Within r2SCAN on r2SCAN+rVV10 geometries, a surface Si atom (bonded to 3 Co, and to N of the adsorbate; 0.2 Å above the adsorbate-free surface's top heavy atom) beside intact adsorbed Ta(NMe2)5 on bare CoSi2(111), ending in a Si-Co-Si trilayer (coverage 0.91 per nm²) (remark: at best metastable, as a reacted form is lower) is found to have a Bader effective charge of silicon in the ground state of 0.91 e and a final-state partial charge on Si from Bader analysis, including the charge of the core hole of 0.11 e. A surface Si atom (bonded to 3 Si, and to C of the adsorbate; 0.3 Å below the adsorbate-free surface's top heavy atom; one of 4 alike) beside intact adsorbed benzene on clean Si(100)-p(2×2) with buckled dimers (adsorption density 0.85 nm⁻²) was studied in r2SCAN on r2SCAN+rVV10 geometries, where its Bader effective charge of silicon in the ground state equals 0.60 e, its final-state partial charge on Si from Bader analysis, including the charge of the core hole equals -0.83 e and its full span of initial-state Si 2p3/2 XPS shifts within the set of like atoms (highest − lowest) equals 0.17 eV. A surface Si atom (bonded to 4 Ni and Si, and to S of the adsorbate; level with the adsorbate-free surface's top heavy atom) beside intact adsorbed SOCl2 on bare NiSi (010) substrate (Pnma axes, b < a, c) (adsorption density 0.89 nm⁻²) was studied in r2SCAN on r2SCAN+rVV10 geometries (remark: the thin slab distorts; the surface is metastable, as it has a lower form; at best metastable, as a reacted form is lower), where its Bader effective charge of silicon in the ground state equals 0.52 e and its final-state partial charge on Si from Bader analysis, including the charge of the core hole equals -0.22 e. Within DFT-r2SCAN, a carbon dopant on a silicon site next to a germanium dopant on a silicon site (CSi–GeSi) in β-silicon nitride (defect charge of -2) is found to have a Bader charge of one Si atom 2.8 Å from the defect center of 3.09 e, a Bader charge of one N atom 2.9 Å from the defect center of -2.12 e, a Bader charge of one Si atom 3.0 Å from the defect center of 3.11 e, a Bader charge of one N atom 3.0 Å from the defect center of -2.13 e, a 2-atom average of the N net atomic charge (Bader) at 3.3 Å from the defect center of -2.33 e and a Bader charge of one Si atom 3.3 Å from the defect center of 3.09 e. Within DFT-r2SCAN, a fluorine dopant on an oxygen site (FO) in low quartz (silica) (defect charge of +1) is found to have a Bader charge of one Si atom 1.7 Å from the defect center of 3.23 e, a Bader charge of one Si atom 1.8 Å from the defect center of 3.23 e, a 6-atom average of the O net atomic charge (Bader) at 2.6 Å from the defect center of -1.60 e, a Bader charge of one O atom 3.4 Å from the defect center of -1.61 e, a 4-atom average of the O net atomic charge (Bader) at 3.5 Å from the defect center of -1.62 e and a Bader charge of one Si atom 3.6 Å from the defect center of 3.24 e. Within DFT-r2SCAN, F on C's site next to a vacancy of C in 4H-SiC [P63mc] (4H polytype, charge +3, on the C site with 4 Si at 1.89 Å and the C site with 4 Si at 1.88 to 1.90 Å) (remark: the vacancy's electrons may be shared out unevenly) is found to have a Bader charge of one Si atom 1.5 Å from the defect center of 1.09 e, a Bader charge of one Si atom 2.1 Å from the defect center of 2.81 e, a 2-atom average of the Si net atomic charge (Bader) at 2.4 Å from the defect center of 2.24 e, a 2-atom average of the C net atomic charge (Bader) at 2.6 Å from the defect center of -2.73 e, a Bader charge of one C atom 2.7 Å from the defect center of -2.63 e and a Bader charge of one C atom 2.8 Å from the defect center of -2.63 e. Within r2SCAN on r2SCAN+rVV10 geometries, a surface Si atom (bonded to 2 Si and 4 Ti, and to O of the adsorbate; level with the adsorbate-free surface's top heavy atom) beside intact adsorbed O2 on clean (001) face of TiSi2 in the C54 structure (adsorption density 0.64 nm⁻²) (remark: the thin slab distorts; the surface is metastable, as it has a lower form; at best metastable, as a reacted form is lower) is found to have a Bader effective charge of silicon in the ground state of 0.32 e and a final-state partial charge on Si from Bader analysis, including the charge of the core hole of -0.22 e. Within DFT-r2SCAN, Si on Hf's site next to interstitial N in monoclinic HfO2 [P21/c] (charge +1, atom: Si with 3 O at 1.62 to 1.65 Å and 1 N at 1.80 Å, part of the defect) is found to have a ground-state partial charge on silicon from Bader analysis of 3.14 e.